{"compound": "Ni₇Hf₃Si₄", "space_group": "#12", "method": "r2SCAN", "per-atom electron population of the occupied Hf(5d) states": 3.2, "centre of gravity of the occupied Hf 5d states with respect to the Fermi energy [eV]": -3.01, "per-atom electron population of the occupied Ni(3d) states": 8.8, "centre of gravity of the occupied Ni 3d states with respect to the Fermi energy [eV]": -2.47, "per-atom electron population of the occupied Si(3p) states": 3.2, "centre of gravity of the occupied Si 3p states with respect to the Fermi energy [eV]": -4.09}
{"compound": "RuZrHf₂", "space_group": "#123", "method": "r2SCAN", "ρλ along the worst axis [×10⁻¹⁶ Ω m²]": 15.2}
{"compound": "Ag₄NiLa₅", "space_group": "#123", "method": "r2SCAN", "nearest-neighbour La–Ni distance [Å]": 3.10, "nearest-neighbour La–Ag distance [Å]": 3.28}
{"compound": "ordered Hf₀.₅Ti₁.₅Nb", "space_group": "#12", "method": "r2SCAN", "net magnetic moment μ [μB/atom]": 0.00}